First-principles data

When a (10-12) grain boundary in Ru, second form, with S in hole 1 and O in hole 3 and S for its tight atom is calculated with r²SCAN (CP2K, on a learned potential's structure), the GB resistance-area product (RA) is 0.7586 fΩ m². We ran LDA (CP2K, unrelaxed, minimal basis) on the (0001) twist boundary (Σ7 CSL) of Ru with S solute occupying the small-volume host site and found that its GB resistance-area product (RA) is 0.5732 fΩ m². When a Σ27(115) grain boundary in Cu is calculated with LDA (SIESTA, unrelaxed, minimal basis), the GB resistance-area product (RA) is 0.07276 fΩ m². We ran LDA (SIESTA, on a learned potential's structure, single-ζ) on the Mo Σ13(320) grain boundary with substitutional S at the tight site in a 2-fold supercell and found that its GB resistance-area product (RA) is 0.7459 fΩ m². When the Σ = 11 (113) boundary in rhodium with phosphorus segregated to the large-volume substitutional site is calculated with LDA (CP2K, unrelaxed, minimal basis), the GB resistance-area product (RA) is 0.3568 fΩ m². When the Σ5(310) W GB interstitially co-doped with C at position 1 and H at position 2 is calculated with r²SCAN (our DFT code, on a learned potential's structure), the GB resistance-area product (RA) is 2.063 fΩ m². We ran LDA (SIESTA, relaxed, single-ζ) on a Σ11(113) grain boundary in Co with B in hole 1 and found that its GB resistance-area product (RA) is 0.4582 fΩ m². We ran LDA (SIESTA, on a learned potential's structure, single-ζ) on a Σ = 5 (210) coincidence-site-lattice boundary in Cu with S occupying interstitial void 2 in a 2-fold cell and found that its GB resistance-area product (RA) is 0.6396 fΩ m². When the Mo Σ3(112) GB with S (site 1) and C (site 2) interstitials in a 2× supercell is calculated with r²SCAN (CP2K, on a learned potential's structure), the GB resistance-area product (RA) is 1.260 fΩ m². When a (10-11) grain boundary in Ru with Cl for its tight atom is calculated with LDA (SIESTA, on a learned potential's structure, single-ζ), the GB resistance-area product (RA) is 0.7004 fΩ m². When a Σ5(310) grain boundary in Co with B in hole 1 and H in hole 2 and H in hole 3 and Si for its tight atom is calculated with LDA (SIESTA, relaxed, single-ζ), the GB resistance-area product (RA) is 0.8982 fΩ m². We ran LDA (CP2K, on a learned potential's structure) on a Σ13(510) GB in Cu containing an interstitial C impurity in cavity 2 and found that its GB resistance-area product (RA) is 0.4 fΩ m². When the Mo Σ17(334) grain boundary is calculated with r²SCAN (CP2K, on a learned potential's structure), the GB resistance-area product (RA) is 0.6607 fΩ m². When a (10-11) GB in Ru with O inserted in interstice 3 is calculated with r²SCAN (our DFT code, on a learned potential's structure), the GB resistance-area product (RA) is 0.5993 fΩ m². We ran r²SCAN (our DFT code, on a learned potential's structure) on a (10-11) grain boundary in Ru and found that its GB resistance-area product (RA) is 0.2692 fΩ m². We ran LDA (CP2K, unrelaxed, minimal basis) on a (10-13) grain boundary in Ru with C in hole 1 and found that its GB resistance-area product (RA) is 0.2734 fΩ m².